AMSET (on r2SCAN's bands) predicts that cubic Ge<sub>3</sub>O<sub>8</sub>Zn<sub>2</sub> (P4<sub>3</sub>32) has a photodiode electron mobility μ<sub>n</sub> of 229.5 cm²/(V s) and a mobility μ<sub>p</sub> of holes in the photodiode material of 9.2 cm²/(V s).
r2SCAN+rVV10 predicts that orthorhombic CdClHgP (Pna2<sub>1</sub>) has a compression modulus of 14 GPa.
r2SCAN+rVV10 predicts that monoclinic B<sub>4</sub>F<sub>2</sub>Nd<sub>4</sub>O<sub>11</sub> (C2/c) has a D<sub>calc</sub> of 6.14 g/cm^3 and a formation energy with respect to competing phases of -9 meV atom⁻¹.
r2SCAN+rVV10 gives a (10-14)-oriented rhombohedral C<sub>3</sub>Nb<sub>2</sub>Zr<sub>2</sub> surface (R-3m) a γ<sub>surf</sub> of 2.71 J/m2.
r2SCAN+rVV10 predicts that orthorhombic Co<sub>2</sub>ZnZr<sub>2</sub> (Immm) has a volume of 15.7 Å3/atom.
DFT-r2SCAN gives tetragonal AlHf<sub>2</sub>Si<sub>2</sub> (P4/mbm) an E<sub>form</sub> of -0.57 eV atom⁻¹.
the Bethe-Salpeter equation (on r2SCAN's bands, from G0W0's gap) predicts that cubic O<sub>3</sub>Pm<sub>2</sub> (remark: 4f levels left out) has a computed lowest dipole-allowed excitonic transition energy (using the G_0W_0 gap) of 5.23 eV.
Boltzmann equation in r2SCAN predicts that monoclinic Cu<sub>2</sub>SiTe<sub>3</sub> (Cc) has a ratio of maximum to minimum directional lattice thermal conductivity at 300 K from the Boltzmann transport equation with the r2SCAN functional of 1.06, a worst-direction phonon thermal conductivity k<sub>ph</sub> at 300 K (Boltzmann transport, r2SCAN) of 6.09 W/mK, an average phonon linewidth-to-frequency ratio at 300 K from the Boltzmann transport equation with r2SCAN of 1.28 %, a r2SCAN BTE lattice thermal conductivity at 300 K, averaged over x, y and z of 6.23 W/mK and a mean phonon thermal conductivity κ<sub>ph</sub> at 300 K and 20 nm grain size calculated with the r2SCAN functional of 1.54 W/mK.
DFT-r2SCAN gives a (001)-oriented orthorhombic Co<sub>2</sub>ScSn<sub>2</sub> surface (Pmmn) a γ<sub>surf</sub> of 1.18 J/m2.
r2SCAN+rVV10 gives MgNi2Sn (Fm-3m) an E<sub>form</sub> of -0.25 eV atom⁻¹.
r2SCAN+rVV10, from the Fermi surface predicts that tetragonal Hf<sub>3</sub>Ir (I-42m) has a mean plasma frequency of 1.82 eV.
DFT-r2SCAN gives monoclinic Gd<sub>2</sub>NaSe<sub>3</sub> (C2/m) a volume of 25.2 Å3/atom.
DFT-r2SCAN predicts that a (10-11)-oriented hexagonal CoRu<sub>3</sub> surface (P6<sub>3</sub>/mmc) has a γ<sub>surf</sub> of 2.97 J/m2.
an optimally tuned hybrid with spin-orbit coupling predicts that monoclinic O<sub>5</sub>Te<sub>2</sub> (P2<sub>1</sub>) has a computed band gap of 3.80 eV.
r2SCAN+rVV10 predicts that alpha-Li<sub>2</sub>O has a shear modulus of 77 GPa and a Young modulus of 179 GPa. In the lab, it shows a Young's modulus of 140 GPa (ceramic).
DFT-r2SCAN gives the (010) face of coesite (O<sub>2</sub>Si) (C2/c) a γ<sub>surf</sub> of 1.72 J/m2. Experimentally, O2Si (phase not stated) has a mean surface energy of 0.287 J/m² (surface free energy in vacuo).